Compound & System & Method & Remark & In 3d core-level binding energy shift relative to the In average in the defect-free film [eV] \\
\hline
non-crystalline InGaZnO4 formed by cooling at 3 kelvin per picosecond & In atom (with a share of the trapped electrons; neighbours O at 2.12, 2.19, 2.20, 2.28 and 2.28 Å; nearest metal In at 2.96 Å; 2.07 Å from the defect) at an O vacancy holding one H (charge -1; as H on metal; the missing O was bonded to 3 In; nearest metals In at 1.6 Å, In at 2.1 Å, In at 2.2 Å, Ga at 2.9 Å and Ga at 3.5 Å) & LAK ΔSCF on r2SCAN geometries & not checked against measurements; a learned potential made the glass; metals trap two of the electrons, and in HSE06 such forms are almost never as stable as charge +1; without the cell's charged background, about 0.2 eV higher per unit of positive charge & -0.60 \\